monoclinic CrAu$_7$Bi [P2/m, #10]
functional: r2SCAN meta-GGA
E$_{form}$: -0.03 eV per atom

monoclinic LaBiPdS$_5$ [P2$_1$, #4]
functional: r2SCAN+rVV10
E$_{form}$: -1.03 eV per atom